Calculated properties

| formula | symmetry | case | theory | result |
|---|---|---|---|---|
| Ge₅Si₉C₂ | Pmm2 | germanium-site gallium (next to 1 C), 1 in 20 | DFT-r2SCAN | substitution energy 0.21 eV |
| ZrW₂MoS₈ | Pmm2 | - | PBEsol+DMFT | largest lasting moment of a d shell in the paramagnet 0.000 μB; largest instantaneous moment of a d shell 1.737 μB; mass enhancement of the quasiparticles 1.008 |